Calculated properties

r2SCAN+rVV10 gives PbTi<sub>2</sub>O<sub>6</sub> (No. 12) a volume per atom of 11.9 A^3/atom.
a photodiode's simulation (drift-diffusion, with HSE06's gap and AMSET on r2SCAN's bands) gives iridium diphosphide (No. 14) (wavelength: 630, thickness: 600, diameter: 10, bias: 0.5, gap: HSE06, bands: semilocal) a quantum efficiency at a wavelength of 630 nm of 0.00 %.
r2SCAN meta-GGA gives a (10-11)-oriented ScMg<sub>3</sub>Al<sub>4</sub>B<sub>16</sub> surface (No. 191) a surface energy of 2.20 J/m2.
the Boltzmann equation for a metal (on r2SCAN's electron-phonon coupling, with PBEsol's spin-orbit correction) predicts that SrZrSb (No. 129) (spin-orbit: if heavy) has a phonon-limited electrical resistivity at 300 K (r2SCAN, including any spin-orbit correction) of 35.04 μΩ cm, an e-ph-limited resistivity at 300 K, minimised over current direction of 24.03 μΩ cm, a resistivity anisotropy ρ<sub>max</sub>/ρ<sub>min</sub> of 17.37, an electron λ<sub>mfp</sub> (300 K, r2SCAN, any SOC correction applied) of 15.9 nm, a Drude relaxation time at 300 K (r2SCAN, with any spin-orbit correction) of 22.9 fs and a line resistivity at 8 nm linewidth and 300 K (square cross-section, r2SCAN with any spin-orbit coupling correction) of 47.6 μΩ cm.
r2SCAN+rVV10 gives Be<sub>4</sub>AlSbTe<sub>4</sub> (No. 160) a volume per atom of 23.9 A^3/atom.
DFT (PBEsol) predicts that Co2Ni2ZnSi5 (P-3m1) has a computed bandgap energy of 0.00 eV.
HSE06 with spin-orbit coupling gives SrWON2 (Cc) a HSE06 band gap including spin-orbit coupling of 1.57 eV, a VB-edge spin splitting Δ<sub>v</sub> from HSE06 of 0.000 meV, a VBM k-linear spin-splitting strength (HSE06+SOC) of 0.04 eV Å, a Rashba character of the spin texture around the valence band maximum in HSE06 of 0.00 %, a HSE06 spin splitting at the conduction band minimum of 302 meV and a valley splitting at the valence band maximum (HSE06) of 0.000 meV.
r2SCAN meta-GGA gives Ga<sub>2</sub>SiO<sub>5</sub> (No. 2) a first-step mass uptake from ice of 7.3 %.
Boltzmann equation in PET-MAD, on a structure that the potential relaxed and DFT didn't gives calcium titanium oxide (No. 148) (temperature: 300) a Tr(κ<sub>L</sub>)/3 at 300 K (BTE, ML interatomic potential) of 7.83 W/mK, a BTE-calculated κ<sub>latt</sub> in the direction of easiest heat flow at 300 K (ML interatomic potential) of 8.24 W/mK, a lowest directional lattice thermal conductivity at 300 K from the Boltzmann transport equation with a machine-learning interatomic potential of 7.00 W/mK, a ratio of κ<sub>L</sub> along the most conductive direction to that along the least conductive at 300 K (Boltzmann transport, ML interatomic potential) of 1.18, a direction-averaged LTC in the isotopically pure limit at 300 K (MLP-based phonon BTE) of 7.86 W/mK and a mean frequency-normalised phonon linewidth at 300 K from MLIP-based Boltzmann transport of 2.84 %. Experiment gives CaTiO3 (Pnma) a thermal conductivity of 0.0473 W/(cm K) (317.8 K).
r2SCAN+rVV10 predicts that Zn2SnS2Cl4 (P42/nmc) has a volume per atom of 24.5 A^3/atom.
HSE06 hybrid DFT gives magnesium tungsten oxide (No. 12) (temperature: 300) a κ<sub>L</sub> along the highest-κ<sub>L</sub> direction (HSE06, 300 K) of 2.02 W/mK, an average lattice thermal conductivity without isotope scattering at 300 K from the Boltzmann transport equation using HSE06 of 1.80 W/mK, a relative weight of the four-phonon channel in the scattering of phonons that carry heat, from HSE06-based Boltzmann transport at 300 K of 24.0 %, a Λ at κ<sub>cum</sub>/κ<sub>L</sub> = 0.5 (HSE06 phonon BTE, 300 K) of 18.4 nm, an aa component of the lattice thermal conductivity tensor at 300 K (phonon Boltzmann equation, DFT-HSE06) of 1.76 W/mK and a lattice thermal conductivity κ<sub>b</sub> at 300 K from HSE06 BTE calculations of 1.62 W/mK.
AMSET without the carriers' screening of phonons (r2SCAN's bands fitted to HSE06's, with spin-orbit coupling) gives Ag<sub>2</sub>MgSiSe<sub>4</sub> (No. 121) an AMSET-calculated electron mobility μ<sub>e</sub> at 600 K of 113 cm²/Vs, an n-type PF_max at 600 K calculated with AMSET of 4.7 μW/(cm K²), an n-type Seebeck coefficient S (10¹⁹ cm⁻³, 600 K, AMSET) of -184 uV/K, a maximum n-type thermoelectric figure of merit at 600 K for an assumed κ<sub>L</sub> of 0.24, a second-best-axis μ<sub>n</sub> at 600 K computed with AMSET of 115 cm²/Vs and a 1/τ<sub>POP</sub> (electrons, pure crystal, 600 K) of 71.5 per ps.
r2SCAN meta-GGA predicts that SrCo12B6 (R-3m) has a mass density of 7.50 g/cm³, a ΔE vs. competing phases of 22 meV per atom, an atomisation energy per atom of 5.21 eV/atom and a D(E<sub>F</sub>) of 0.47 per eV per atom.
r2SCAN meta-GGA gives ditantalum boride (No. 136) a computed bandgap energy of 0.00 eV. As measured, Ta2B (C16 (Al2Cu type), I4/mcm) has a band gap of 0 eV (a metal, no gap).
HSE06 hybrid DFT predicts that magnesium silicofluoride (No. 148) has an aa component of the lattice thermal conductivity tensor at 300 K (phonon Boltzmann equation, DFT-HSE06) of 4.53 W/mK, a lattice thermal conductivity κ<sub>b</sub> at 300 K from HSE06 BTE calculations of 4.53 W/mK, a HSE06 lattice thermal conductivity κ<sub>lat</sub> in the c direction at 300 K from the phonon Boltzmann equation of 5.26 W/mK, a Λ at κ<sub>cum</sub>/κ<sub>L</sub> = 0.5 (HSE06 phonon BTE, 300 K) of 8.1 nm, an average lattice thermal conductivity without isotope scattering at 300 K from the Boltzmann transport equation using HSE06 of 4.81 W/mK and a relative weight of the four-phonon channel in the scattering of phonons that carry heat, from HSE06-based Boltzmann transport at 300 K of 40.6 %.
r2SCAN meta-GGA predicts that LiTi<sub>4</sub>C<sub>3</sub>ON (No. 160) has a net magnetic moment μ of 0.00 μB/atom.